First-principles data

## diamond cubic Si (Fd-3m), N on Si's site next to interstitial C, net spin 0 μB at charge +1 and 1 μB at charge 0
r2SCAN meta-GGA results
remark: the carrier changes its orbital on the way; such barriers missed their lab check, and real ones can be far lower
hole capture barrier E_b (classical, CCD, initial charge state q = 0): 0.00 eV
activation barrier for capture of a hole at charge 0, Marcus model: 0.00 eV

## adsorbed AsH₃ on clean AlN(101̄0), molecular adsorption, coverage 1.08 nm⁻²
RPBE-D3//r²SCAN+rVV10 results
remark: not checked against measurements; at best metastable, as a reacted form is lower in r2SCAN+rVV10
E_slab+ads − E_slab − E_ads,free: -0.89 eV

## a-InGaO (In:Ga = 3:1), O atom (bonded to 3 In; 3.94 Å from the defect) at an O vacancy (charge +2; the missing O was bonded to 2 In and 1 Ga; nearest metals Ga at 2.3 Å, In at 2.5 Å, In at 2.5 Å, Ga at 2.6 Å and In at 2.9 Å)
HSE06 on r²SCAN geometries results
remark: such values missed their lab check; a learned potential made the glass
NQCC C_Q for ¹⁷O: 3.02 MHz

## hafnia, O knock-on, baddeleyite-type P2_1/c (a < b < c, β = 99°), 3-fold coordinated by Hf, 192 atoms, T = 0 K, PKA direction [1 -0.98 0.34], 17° from the direction toward a bonded neighbour, passing 0.6 Å from the Hf atom 2.0 Å ahead, one run at E_PKA = 42.8 eV
r²SCAN molecular dynamics results
remark: the pseudopotentials are a few % off in the closest collision
primary knock-on atom (PKA) kinetic energy E_k at a simulation time of 27.67 fs: 8.66 eV
primary knock-on atom (PKA) kinetic energy E_k at a simulation time of 41.05 fs: 7.24 eV
primary knock-on atom (PKA) kinetic energy E_k at a simulation time of 62.67 fs: 0.86 eV
primary knock-on atom (PKA) kinetic energy E_k at a simulation time of 94.01 fs: 0.92 eV
primary knock-on atom (PKA) kinetic energy E_k at a simulation time of 140.43 fs: 0.09 eV
primary knock-on atom (PKA) kinetic energy E_k at a simulation time of 208.37 fs: 0.04 eV

## indium at the coincidence-lattice interface of rhodium (111) with the (0001) face of β-phase Si₃N₄, one impurity atom per 1.56 nm², near-coincidence match of 25:3 surface cells, in-plane rotation 30°, misfit accommodated by straining Si₃N₄ 2% and 2%
r2SCAN meta-GGA results
remark: not checked against measurements; an idealized interface, with no sites tried inside the Si3N4; the host has moments that may be an artifact; may not be fully relaxed; the fracture surfaces are metastable; includes a transfer of charge that parted faces wouldn't have
free-surface segregation energy, solute on the Si₃N₄ fracture surface, referenced to a substitutional site in bulk rhodium (negative if bound): 0.07 eV

## cubic indium(III) oxide, Mo substituting for In (Mo_In), In site of C2 symmetry, charge state +2, 1 unpaired electrons, carrier scattering excluded
HSE06 (partly with r²SCAN force constants) + T-matrix and Boltzmann transport results
remark: the same calculation in r2SCAN missed its lab check on dopants that give free carriers; the defect's scattering is probably a little low; leaves out scattering by the defect's spin or reorientation
defect concentration at which κ_latt(300 K) is 10% below its defect-free value: 8.9e+19 cm⁻³

## corundum (aluminum oxide), H–Mg defect pair (Hᵢ–Mg_Al), M_tot = 0 μ_B at q = 0, M_tot = 1 μ_B at q = -1, metastable state at q = 0
HISS results
remark: one charge is never the lowest (negative U); one vibration describes it poorly; from an extrapolated curve; such values missed their lab check
Huang–Rhys factor S for relaxation in charge state -1 from the geometry of charge state 0: 63

## the gas-phase ligand exchange Pt(CH3)3Cp + AlCl3 → Pt(CH3)2CpCl + Al(CH3)Cl2
PBE0-D3(BJ)//ωB97X-D3(BJ) results
remark: not checked against measurements
ΔH_r(T = 298 K): 64.7 kJ mol⁻¹